First-principles data

Within DFT-r2SCAN, Cd2HgSeTe2(0 1 0) [Imm2] (9.2 Å film) (remark: doubtful: it includes the strain energy of another functional's geometry) is found to have a specific surface energy of 0.22 J/m^2.
Within r2SCAN+rVV10, the (0 0 1) surface plane of stishovite (silica) [P42/mnm] (12.1 Å film) (remark: doubtful: it includes the strain energy of another functional's geometry) is found to have a specific surface energy of 3.22 J/m^2. In the lab, SiO2 (amorphous) shows a mean surface energy of 0.259 J/m² (296 K, heat of solution).
Within DFT-PBE, the (100) surface of ZrPtGe2 [Pmn21] (4.1 Å film) (remark: doubtful: it includes the strain energy of another functional's geometry) is found to have a specific surface energy of 1.10 J/m^2.
The (100) surface of GeSiO4 [Pmn21] (8.4 Å film) was studied in DFT-PBEsol, where its specific surface energy equals 2.32 J/m^2.